First-principles data

We ran DFT-r2SCAN on BiZnTi₆ (space group Pm-3, cubic) and found that its theoretical VBM–CBM gap is 0.0 eV.